First-principles data

At the HISS level, interstitial O near the interface of amorphous SiO2 on monolayer MoS2 (7.8 Å into the amorphous SiO2 from interface 2, bonded to 1 O + 1 Si at charge 0, bonded to 2 Si at charge -2) (remark: one site in one model; the same calculation in HSE06 missed its lab check) shows a disproportionation energy U_eff for 2 D^q → D^(q+1) + D^(q−1), q = -1 of -0.73 eV.
According to r2SCAN, a Zn atom (bonded to 5 O; 3.56 Å from the defect) at interstitial H (charge -1; as a hydroxyl; nearest metals In at 2.5 Å, In at 2.6 Å, In at 2.8 Å, In at 2.9 Å and In at 3.3 Å) in amorphous ternary oxide containing indium and zinc in a mole ratio of 1 to 2 (remark: such values missed their lab check; a learned potential made the glass; metals trap two of the electrons, and in HSE06 such forms are almost never as stable as charge +1; includes a lasting rearrangement of the glass) has a ⁶⁷Zn quadrupolar coupling constant C_Q of 11.6 MHz and a quadrupole asymmetry parameter η of 0.72.
At the PBEsol level, a single adsorbed palladium atom on a pseudomorphic palladium double layer supported on W(110) (remark: not checked against measurements; the added element's arrangement is assumed) shows an adatom migration barrier for hopping in the most favorable direction of 0.526 eV and an activation energy for adatom exchange with a surface atom of 0.926 eV.
At the DD-r2SCAN level, As on Si's site next to interstitial Cl in diamond cubic Si (Fd-3m) (net spin 1 μB at charge +1 and 0 μB at charge 0, in a metastable form at charge 0) (remark: one charge is never the lowest (negative U); one vibration describes it poorly; such values missed their lab check) shows a Huang–Rhys factor in charge state +1, starting from the geometry of charge state 0 of 18, an effective vibrational quantum ħΩ at charge +1 along the generalized coordinate Q between charge states +1 and 0 of 17 meV, a Huang–Rhys factor in charge state 0, starting from the geometry of charge state +1 of 12, an effective vibrational quantum ħΩ at charge 0 along the generalized coordinate Q between charge states +1 and 0 of 16 meV, an emission linewidth at 0 K for electron capture by the +1 charge state of 0.03 eV and a spectral width of the emission at T = 0 K (h⁺ capture, initial q = 0) of 0.06 eV.
At the PBE0-D3(BJ)/SMD//B3LYP-D4 level, the aqueous oxidation of the Si-C bond of Si(OH)2F-CH3 (a cluster model of a low-k organosilicate) by peracetic acid (3 further explicit waters, etchant at 1 mol/L, an alternative to the lowest path found, multistep oxidation) (remark: this method missed its lab check) shows a Gibbs free energy barrier at 25 °C (largest rise from the reactants or any preceding minimum) of 133.0 kJ/mol.
According to B3LYP-D4/C-PCM, the first intermediate in the aqueous cleavage of the Si-C bond of SiF3-C≡CH (a cluster model of a low-k film, as made or after a plasma) by OH⁻ (3 further explicit waters, etchant at 1 mol/L, associative path; at this point: adduct) has a d(Si–C) for the bond to the leaving group of 1.851 angstrom, a d(Si–O) of the new bond of 1.651 angstrom and an angle between the newly formed bond and the leaving-group bond of 122 °.
According to r2SCAN+rVV10, the band of the bend of OH bonded to Mo (mixed with the Hf-O stretch of O bonded to Hf and Mo; one mode per cell) at the reacting site after the step O-MoO2Cl* + H2O → O-MoO2(OH)* + HCl (earlier: MoO2Cl2 binds at O-H and loses Cl as HCl) on hydroxylated ($\bar{1}$11) surface of monoclinic HfO$_2$ with 2.3 terminal OH/nm² and 2.3 bridging OH/nm² (in-plane cell area of 1.3 nm²) (remark: the product may have lower forms) has a contrib. of named motion to band of 35 %.
At the HSE06 level, the point defect Se$_{P}$ in zinc-blende boron phosphide (remark: a further charge may be stable; this method missed its lab check) shows a highest stable defect charge state of 1 e and a minimum stable charge q$_{min}$ of 0.00 e.
According to RPBE, bulk diffusion of O in fcc Ir (remark: the same calculation in r2SCAN missed its lab check) has an activation energy for interstitial O migration of 2.21 eV.
At the ωB97M-V//r2SCAN+rVV10 level, the reaction SiCl3* → SiCl2* + Cl* (further dissociation; following Si2Cl6 → SiCl3* + SiCl3*; the grafted Si is bonded to one O of the surface; SiCl3 = trichlorosilyl) on bare wurtzite ZnO(10-10) (1.34 nm² cell) (remark: not checked against measurements) shows an activation energy of 0.45 eV and a backward reaction barrier of 1.16 eV.
According to r2SCAN ΔSCF on HSE06 geometries, an N atom (bonded to 4 Ga at 1.93 to 1.97 Å; 3.2 Å from the defect's centre; 4.2 Å into the GaN from the interface at the Ga face (0001) of GaN) at an N vacancy (charge +1; 4.2 Å into the GaN from the interface at the Ga face (0001) of GaN) in a stack of pseudomorphic Al$_{0.25}$Ga$_{0.75}$N/GaN(0001) (remark: atoms' shifts narrowly missed their lab check; one small model of the interface; the alloy is an ordered stand-in) has a N 1s core-level shift (CLS) referenced to the same atom in the defect-free cell of 0.38 eV.
According to PBEsol, the band of the C-C stretch of CH3 bonded to C (mixed with the N-C stretch of CH2 bonded to C and N; the lower in wavenumber of 2 such; one mode per cell) at the reacting site before the step (O)2Hf(NEtMe)2* + H2O → (O)2Hf(NEtMe)(OH)* + HNEtMe (earlier: Hf(NEtMe)4 binds at O-H and loses NEtMe as HNEtMe, then the grafted group loses NEtMe as HNEtMe to another O-H) on amorphous SiO$_2$ slab bearing 4.1 OH per square nanometer of surface (in-plane cell area of 1.5 nm²) (remark: one small patch, and a learned potential made the glass) has an average bond length for the stretching mode of 1.522 angstrom.
At the r2SCAN on r2SCAN+rVV10 geometries level, a C atom (bonded to H, O and 2 C) of intact adsorbed AlMe2(OiPr) on pristine GaN (10$\bar{1}$0) facet (adsorbate coverage of 1.01 per nm²) (remark: at best metastable, as a reacted form is lower) shows a Bader charge on C in the ground state of 0.48 e, a Bader charge on C in the core-hole state, including the charge of the hole of -0.59 e and a ΔN$_{Bader}$ of the adsorbate (core-hole state minus ground state, overestimates charge transfer) of 0.14.
According to r2SCAN+rVV10//rev-vdW-DF2, NH$_3$ on the (110) surface of molybdenum precovered with 1.8 CH$_2$CHCHCH$_2$ species per nm² (in-plane cell area 1.12 nm²) (remark: the same calculation in rev-vdW-DF2 missed its lab check on clean surfaces; the layer has a lower arrangement that the search missed) has an adsorption energy, with more negative values meaning stronger binding of -1.07 eV and a ΔΔE_ads vs. clean surface (positive = weaker binding) of 0.14 eV.
At the r2SCAN with HSE06 band edges level, Sb on Zn's site in MgZn3Se4 (P-43m) (an ordered alloy, in the growth that favours it most, with chemical potentials relative to the elements of 0 eV for Sb and -1.21 eV for Zn) (remark: the defect may not keep this charge in a larger cell; not checked against measurements) shows an energy of formation for net charge -2 with the electron chemical potential at the VBM of 7.52 eV.
According to RPBE//rev-vdW-DF2, the reaction HfCpN* + H* → HfN* + CpH* on Hf/N-terminated HfN(100) (remark: the saddle is only one stage's, and another may be higher; DFT didn't follow the whole path) has an activation energy relative to the separately adsorbed reactants of 2.33 eV.
At the DD-RSH-CAM level, the point defect Pb$_{Ga}$ in zinc-blende gallium antimonide (F$\bar{4}$3m, cubic) (remark: an unsure finite-size correction; spin-orbit coupling matters here, and is left out; a charge may not be stable; this method missed its lab check) shows a (+/0) thermodynamic transition level above the valence band edge of 0.85 eV, a (+/0) thermodynamic transition level below the conduction band edge of 0.16 eV, a (0/-) thermodynamic transition level above the valence band edge of 0.88 eV and a (0/-) thermodynamic transition level below the conduction band edge of 0.13 eV.
According to rev-vdW-DF2//r2SCAN+rVV10, the removal of one surface atom as CCl4(g) on initially bare 4H-SiC(11-20), after adsorbing 11.2 Cl per nm² (1.07 nm² cell) (remark: not checked against measurements; a rebuilt layer, which a real surface needn't reach; an upper bound) has a removal energy at the easiest site found, with any ligands taken from the surface of 7.81 eV.
At the r2SCAN level, a (010)-oriented Cu$_3$Sn surface (Pmmn, orthorhombic) (D0a structure, axes b < c < a, 17.1 Å slab, relaxed in the 1×1 cell, cut between atomic planes 2.14 Å apart, with Cu and Sn outermost on both sides, for the outermost Sn atom) shows an outward relaxation relative to the bulk-terminated position of 0.27 angstrom, a lateral atomic relaxation from the bulk-truncated position of 0.02 angstrom, a partial charge from Bader analysis of 0.14 e and a nearest Sn–Cu separation of 2.744 angstrom.
According to rev-vdW-DF2, solid Sn(tBu)2(OAc)2 (molecular crystal, space group P21/c, 4 formula units per primitive cell) (remark: this method missed its lab check on differences between like compounds; melting and decomposition are ignored; this method overstates metal-organics' vapor pressures, on average over tenfold; this functional's sublimation energies depend on the pseudopotentials) has a log₁₀(P$_{sat}$/Pa) at 25 °C of -1.5, a log₁₀(P$_{sat}$/Pa) at 50 °C of -0.1, a log₁₀(P$_{sat}$/Pa) at 100 °C of 2.2, a log₁₀(P$_{sat}$/Pa) at 150 °C of 4.0 and a temperature at which the vapour pressure of the solid reaches 1 Torr of 371 K.
According to r2SCAN, Mn-doped ZnO (P63mc, 1.39% of Zn sites substituted, 5.9×10²⁰ cm⁻³) (neutral dopants on a regular lattice, r2SCAN cell of the dopant-free crystal, SOC off) (remark: not checked against measurements) has an impurity potential seen by electrons 0.54 eV from E$_C$ at a crystal momentum transfer of 0.40 Å⁻¹ (rms matrix element × V$_{cell}$) of 25 eV Å³.
According to PBEsol on HSE06 geometries, the point defect Cr$_{Ti}$ in antiferrodistortive STO (charge 0, spin 1, about C1 symmetry, nucleus: O with 1 Ti at 1.90 Å, 1 Cr at 1.99 Å and 3 Sr at 2.68 to 2.77 Å, 1.99 Å from the atom with the most spin) (remark: some of the distortion may be the host's own) has an isotropic part of the ¹⁷O hyperfine tensor of 1.75 MHz, an anisotropic ¹⁷O hyperfine coupling constant b (A∥ = a + 2b) of -1.57 MHz, an eQV_zz/h at the ¹⁷O nucleus of -1.92 MHz and an integrated spin magnetization in the atom's Voronoi volume of 0.004 electrons.
According to ωB97M-V//ωB97X-D3(BJ), the gas-phase dissociation Te(NHMe)(NEtMe)⁻ → Te(NEtMe) + NHMe⁻ (remark: not checked against measurements) has a dissociation energy D_0 of 1.89 eV.
According to r2SCAN+rVV10, the reaction Si-O + H2S → Si-SH + H-O of one molecule with one Si-O bond in amorphous SiO2 with one OH group to six Si (modelled as Si36O75H6) (at one 1.61 Å bond picked as typical, with the attacked Si bonded to 4 O, and the leaving O to 2 Si at an angle of 156° to the bond, at the transition state) (remark: the glass is a bond-switching model) has a Bader effective charge of the Si being attacked of 3.15 e, a Bader charge on the leaving O atom of -1.51 e, an AIM charge on the sulfur atom from the reactant molecule of -0.52 e and a net Bader charge on the transferring H of 0.44 e.